DFT results

gaseous Zn(allyl), name: (allyl)zinc | ωB97M-V//ωB97X-D3(BJ) | proportion of Zn 4s character in the vertically ionised molecular orbital 45 % | proportion of C 2p character in the vertically ionised molecular orbital 39 % | proportion of C 2s character in the vertically ionised molecular orbital 4 % | ionized-orbital character not attributable to occupied free-atom shells (vertical ionization) 11 % | root-mean-square orbital radius r_rms of the electron removed by vertical ionization 2.2 Å
Ir5Sn7 in I4mm, cell and coordinates from the r²SCAN meta-GGA | r²SCAN + spin-orbit coupling + Boltzmann transport with a constant mean free path (remark: not checked against measurements) | transverse orbital magnetoresistance Δρ/ρ at Bλ = 100 T nm (averaged over three axes) 1.5 % | transverse orbital magnetoresistance Δρ/ρ at Bλ = 1000 T nm (averaged over three axes) 29 % | relative resistivity change from orbital motion in a longitudinal magnetic field, averaged over three axes at Bℓ = 100 T nm 0.92 % | relative resistivity change from orbital motion in a longitudinal magnetic field, averaged over three axes at Bℓ = 1000 T nm 17 %
gaseous CoBr(CO), name: bromo(carbonyl)cobalt | ωB97M-V//ωB97X-D3(BJ) (remark: spin-contaminated) | weight of Co-centered 3d orbitals in the relaxed anion's excess-electron orbital 64 % | weight of Co-centered 4s orbitals in the relaxed anion's excess-electron orbital 33 % | r_rms of the extra electron's orbital in the relaxed anion 1.3 Å
decomposition of surface-bound Rh(cyclo-CH2CHCHCHCHCH) to adsorbed Rh and adsorbed cyclo-CH2CHCHCHCHCH on rhodium (211) | r²SCAN+rVV10//rev-vdW-DF2 (remark: this method puts whole depositions too far uphill; the slab's lower magnetic state isn't used) | reaction energy for separately adsorbed reactants and products 0.10 eV
amorphous Si2N2O, reaction Si-O + HBr → Si-Br + H-O of one molecule with one Si-O bond, at one 1.62 Å bond picked for a low transition state, with the attacked Si bonded to 2 O and 2 N, and the leaving O to 2 Si at an angle of 120° to the bond | PBE0-D3(BJ) on r²SCAN+rVV10 geometries (remark: not checked against measurements; a learned potential made the glass) | initial-state energy (molecule next to the bond) referenced to the free gas and the bare glass 0.23 eV
the gas-phase reaction AlH2(SiH3) → AlH2 + SiH3 | a collision-limit estimate on CCSD(T)//PBE0-D3(BJ) (remark: not checked against measurements) | upper bound on log10(k∞/s⁻¹) at 200 °C -15.3 | upper bound on log10(k∞/s⁻¹) at 300 °C -9.8 | upper bound on log10(k∞/s⁻¹) at 400 °C -5.9
Sn_2 cluster on monolayer WSe2, lowest total energy among the structures sampled, no cluster-surface reaction | r²SCAN+rVV10 (remark: this method missed its lab check) | Eb = [n E_adatom/slab − E_cluster/slab − (n − 1) E_slab]/n 0.82 eV | dissociation energy for loss of one atom as an isolated adatom 1.65 eV | Eb = (E_slab + n E_atom − E_cluster/slab)/n 1.80 eV
amorphous In-Zn oxide (In:Zn = 1:3), In atom (bonded to 5 O and 1 H; to 5 O without the defect; 1.89 Å from the defect) at an O vacancy holding one H (charge -1; as H on metal; the missing O was bonded to 2 In and 2 Zn; nearest metals Zn at 1.8 Å, In at 2.0 Å, In at 2.3 Å, Zn at 2.4 Å and Zn at 3.3 Å) | LAK on r²SCAN geometries (remark: such values missed their lab check, which had only other elements; a learned potential made the glass; it may ionize in a larger cell; metals trap two of the electrons, and in HSE06 such forms are almost never as stable as charge +1) | ¹¹⁵In quadrupolar coupling constant C_Q 151 MHz
Si(CF3)⁺ (rearranged) + F + 2e⁻ channel in the electron ionization of gas-phase Si(CF3)F | r²SCAN-D4//ωB97X-D3(BJ) (remark: not checked against measurements) | thermodynamic threshold (T = 0 K) 12.91 eV
gas-phase dissociation Al(vinyl)Cl2 → Al(vinyl)Cl + Cl | ωB97M-V//ωB97X-D3(BJ) (remark: not checked against measurements) | energy required to break the bond at T = 0 K 5.20 eV
gas-phase dissociative electron attachment e⁻ + InMe3(PH3) → InMe2(PH3) + CH3⁻ | r²SCAN-D4//ωB97X-D3(BJ) (remark: not checked against measurements) | thermodynamic threshold (T = 0 K) 2.59 eV
non-crystalline In-Zn oxide of metal composition In:Zn = 2:1, In atom (bonded to 6 O; 3.87 Å from the defect) at an O vacancy holding one H (charge -1; as H on metal; the missing O was bonded to 3 In and 1 Zn; nearest metals Zn at 1.8 Å, In at 1.8 Å, In at 2.2 Å, Zn at 2.9 Å and In at 3.2 Å) | r2SCAN meta-GGA (remark: not checked against measurements; a learned potential made the glass; it may ionize in a larger cell; metals trap two of the electrons, and in HSE06 such forms are almost never as stable as charge +1; without the cell's charged background, about 0.2 eV higher per unit of positive charge; with the core hole its sign may differ) | initial-state In 1s core-level shift (CLS) from the mean In binding energy in the defect-free film -0.29 eV | change in the atom's initial-state In 1s binding energy on introducing the defect 0.15 eV
ZrSi in Cmcm, Zr-Si divacancy | RPBE + transition-state theory with r²SCAN vibrations (remark: the same calculation in r2SCAN missed its lab check on diffusion in compounds) | lg D of the migrating defect in the [001] direction (c axis), D in cm² s⁻¹, 300 °C -18.2
bare Cu(111), benzenethiol adsorbed, 0.88 nm² cell | r²SCAN+rVV10 | change in surface dipole moment per simulation cell upon adsorption (positive when its positive end faces outward) 0.50 e Å | Φ(with adsorbate) − Φ(without adsorbate) -1.02 eV | zero-point energy correction to the adsorption energy 0.02 eV | ΔS_ads (harmonic, 250 °C, 1 bar) -173 J/(mol K)
Br–Tc pair (neutral atoms, isolated), most stable electronic state found within the spin-unrestricted approach | scalar-relativistic MP2 (remark: less sure, as one determinant describes the pair poorly; unlike r2SCAN's) | net number of unpaired spins at a separation of 2.2 Å 6
gaseous SnCl3⁺, singlet, cation of: tin trichloride | ωB97X-D3(BJ) | Hirshfeld charge on Sn 0.88 e | net charge on each Cl atom from Hirshfeld population analysis 0.04 e
gas-phase ion-pair formation e⁻ + RhCp(CO)(PH3) → RhCp(PH3)⁻ + CO⁺ + e⁻ | r²SCAN-D4//ωB97X-D3(BJ) (remark: not checked against measurements) | thermodynamic threshold (T = 0 K) 15.50 eV
Mo–Tc pair (neutral atoms, isolated), head-on approach along the lowest potential curve found, at the stated c.m. energy | scalar-relativistic LDA (remark: not checked against measurements) | r_min(E = 1 eV) 1.548 Å | r_min(E = 3 eV) 1.516 Å | r_min(E = 10 eV) 1.433 Å | r_min(E = 30 eV) 1.300 Å | r_min(E = 100 eV) 1.100 Å | r_min(E = 300 eV) 0.899 Å
non-crystalline In-Zn oxide of metal composition In:Zn = 1:1, Zn atom (bonded to 4 O; to 5 O without the defect; 2.64 Å from the defect) at an O vacancy (charge 0; the missing O was bonded to 1 In and 3 Zn; nearest metals In at 1.7 Å, Zn at 1.7 Å, Zn at 1.7 Å, Zn at 2.6 Å and Zn at 3.3 Å) | HSE06 on r²SCAN geometries (remark: such values missed their lab check; a learned potential made the glass) | nuclear quadrupole coupling constant C_Q of ⁶⁷Zn 22.3 MHz
a-Ga2O3, O atom (bonded to 3 Ga; 2.48 Å from the defect) at an O vacancy (charge +2; the missing O was bonded to 3 Ga; nearest metals Ga at 2.3 Å, Ga at 2.4 Å, Ga at 2.7 Å, Ga at 3.0 Å and Ga at 3.3 Å) | r2SCAN meta-GGA (remark: not checked against measurements; a learned potential made the glass; without the cell's charged background, about 0.2 eV higher per unit of positive charge; with the core hole its sign may differ) | initial-state O 1s core-level shift (CLS) from the mean O binding energy in the defect-free film 0.49 eV | change in the atom's initial-state O 1s binding energy on introducing the defect 0.27 eV
nitrogen ingress at the (111) face of iridium, weakest-bound atom of a 10.3 atoms/nm² N adlayer (6 per supercell), from its preferred adsorption site to its preferred subsurface site in the top 2.15 Å, others still adsorbed | rev-vdW-DF2 + harmonic transition-state theory (remark: not checked against measurements; metastable, as a structure with two adatoms bonded lies lower) | decimal logarithm of the rate constant k in reciprocal seconds at 200 °C -15.9 | decimal logarithm of the rate constant k in reciprocal seconds at 300 °C -10.9 | decimal logarithm of the rate constant k in reciprocal seconds at 400 °C -7.3
reaction BH3(g) + e⁻ → BH2⁺(g) + H(g) + 2e⁻ | B2GP-PLYP-D3(BJ)//ωB97X-D3(BJ) (remark: not checked against measurements) | thermodynamic threshold (T = 0 K) 12.61 eV
titanium disilicide in Fddd, Pt_Ti, a < b < c | r²SCAN + defect scattering theory (remark: not checked against measurements) | direction-averaged residual resistivity per atomic percent in the dilute limit 37.0 μΩ cm per at.% | residual resistivity increase per at.% of defects along [100], dilute limit 32.4 μΩ cm per at.% | residual resistivity increase per at.% of defects along [010], dilute limit 39.4 μΩ cm per at.% | Δρ0,c per at.% in the dilute limit 39.3 μΩ cm per at.%
a-InGaZnO4, O atom (neighbours Ga at 1.81 Å (which has 4 O), Zn at 1.97 Å (4 O), In at 2.08 Å (6 O)), quenched sample no. 6, free of defects, convolved with a 1 eV broadening function, energies calibrated on the observed peak of ZnO | r²SCAN with half a core hole (remark: such values missed their lab check; a learned potential made the glass) | O K-edge absorption onset at a cross section of 0.25 Mb 531.91 eV | E_centroid (O K-edge XAS, 528–548 eV) 538.85 eV | E_peak (O K-edge XAS, peak 1 of 3) 535.4 eV | O K-edge XAS peak position (peak 2 of 3) 538.0 eV | hν at O K-edge XAS peak 3 of 3 545.6 eV